Calculated properties

1. CaNi₅ intermetallic in #191, neutral Ca monovacancy (VCa), 36-atom cell: PBEsol+DMFT maximum long-time d-shell magnetic moment in the paramagnetic phase 0.413 Bohr magnetons, max. instantaneous d moment 1.024 Bohr magnetons